Computed values

At the r2SCAN meta-GGA level, Ti4Ta2C5F (No. 12) shows an enthalpy of formation of -1.20 eV/atom.